Computed values

orthorhombic Ga5Ge (010) surface (space group Cmmm, no. 65), d_slab = 6.0 Å
functional: DFT (r2SCAN)
work function: 4.60 eV

tetragonal PdNi2Zn3 (110) surface (space group P4/mmm, no. 123), d_slab = 7.8 Å
functional: GAM
work function: 4.29 eV

tetragonal V3Si2 (100) surface (space group P4/mbm, no. 127), d_slab = 6.3 Å
functional: DFT (r2SCAN)
work function: 4.52 eV

tetragonal Pd2GeSi (110) surface (space group P4mm, no. 99), d_slab = 19.3 Å
functional: HISS
work function: 4.77 eV

Mg2Al2S2Se3, neutral antisite Al on the Mg sublattice (Al_Mg) in a sheet, 36-atom simulation cell
functional: hybrid DFT (HSE06)
remark: doubtful
work function: 2.80 eV

ThSe, (110) film, about 10 Å thick, with Hf for the outermost Th
functional: DFT (r2SCAN)
work function: 3.18 eV

tetragonal SrRhZn (100) surface (space group P4/nmm, no. 129), d_slab = 6.7 Å
functional: AM05
work function: 2.39 eV

Pu3Ga (space group Pm-3m), (111) surface, 5.1 Å film
functional: PBEsol+SOC
remark: not the ground state
work function: 3.31 eV

Sr2HgGe (space group Fm-3m), (110) surface, 8.2 Å film
functional: AM05
work function: 2.30 eV

monoclinic CaAu3Sn3 (010) surface (space group P2_1/m, no. 11), d_slab = 9.4 Å
functional: DFT (LDA)
work function: 4.28 eV

Nb2IrPd, (110)-oriented film, thickness ≈ 8 Å, Ta substituted for the outermost Nb
functional: DFT (r2SCAN)
work function: 4.33 eV

cubic IrSn2 (311) surface (space group Fm-3m, no. 225), d_slab = 5.7 Å
functional: DFT (r2SCAN)
work function: 4.59 eV

tetragonal CoPt2Pd2 (110) surface (space group I4/mmm, no. 139), d_slab = 5.7 Å
functional: AM05
work function: 5.08 eV

tetragonal Au3Ag2 (110) surface (space group I4/mmm, no. 139), d_slab = 4.0 Å
functional: DFT (r2SCAN)
remark: doubtful
work function: 4.97 eV

Ca3RhSn3 (space group C2/m), (110) surface, 8.4 Å film
functional: r2SCAN+rVV10
work function: 2.56 eV

tetragonal praseodymium oxytelluride (Pr2O2Te) (space group I4/mmm, no. 139), (101) facet, d_slab = 3.8 Å
functional: DFT (PBEsol)
work function: 2.48 eV

YTe2, (100)-oriented film, thickness: approx. 11 Å
functional: BEEF-vdW
work function: 5.34 eV

Y5Ru4Ni (space group P4/mmm), (101) surface, 6.6 Å film
functional: DFT (LDA)
work function: 3.08 eV

AuCu2Zn (space group Pmm2), (110) surface, 8.7 Å film
functional: DFT (r2SCAN)
work function: 4.87 eV

NaCl-type gadolinium phosphide (110) surface, d_slab = 10.0 Å
functional: PBEsol+SOC
work function: 3.67 eV

tetragonal MnPdGa2 (110) surface (space group P4/mmm, no. 123), d_slab = 7.9 Å
functional: DFT (r2SCAN)
work function: 4.68 eV

orthorhombic HfNb2TiO8 (100) surface (space group Cmm2, no. 35), d_slab = 10.1 Å
functional: DFT (PBEsol)
remark: doubtful: the cell isn't fully relaxed
work function: 4.33 eV

rhombohedral Pd3Se2 (0001) surface (space group R32, no. 155), d_slab = 7.8 Å
functional: hybrid DFT (HSE06)
work function: 5.45 eV

HfMo2N3 (space group P6322), (10-10) surface, 4.3 Å film
functional: DFT (PBEsol)
work function: 3.56 eV